Computed values

Al2SSeTe (P1, #1), 62% unlike-species pairs, P1 ordering; r2SCAN meta-GGA; average electron effective mass 0.41 m_e
CdAg2GeS3Se (Cm, #8); HSEsol; average electron effective mass 0.15 m_e
BaGa2In2O7 (R32); HSE06 hybrid DFT; average electron effective mass 0.46 m_e
C12H12Se4 (C2/m, #12), external pressure of 4.5 GPa; HISS+SOC; average electron effective mass 0.66 m_e
ordered In0.125Ga0.625Al0.25As (C2, #5), external pressure of 3 GPa; DFT (PBEsol); average electron effective mass 0.07 m_e
Mo3S4Se2 (Cm, #8), +1.5% isotropic strain within the (001) plane; GFN1-xTB (tight binding) (remark: doubtful: it relaxed to a cell whose proportions differ from the given one's by over 8%); average electron effective mass 0.86 m_e
ZrSrSbPO8 (Cm, #8), using the SrZrSbAsO8 cell parameters; DFT (PBEsol); average electron effective mass 0.83 m_e
tetracyanoethylene (P2_1/c, #14), +1.6% isotropic strain within the (010) plane; MVS; average electron effective mass 1.47 m_e
TlLiO (P6_3mc, #186); r2SCAN meta-GGA; average electron effective mass 0.29 m_e
ZrMgLiNaSe4 (P2/m, #10), -1.5% uniaxial deformation along [100], cell otherwise fixed; AK13 (remark: doubtful); average electron effective mass 0.66 m_e
HfGeN2O (Cc, #9); DFT (PBEsol); average electron effective mass 0.64 m_e
TiNBr (R-3m), +0.75% biaxial strain in the (0001) plane; r2SCAN+rVV10; average electron effective mass 1.30 m_e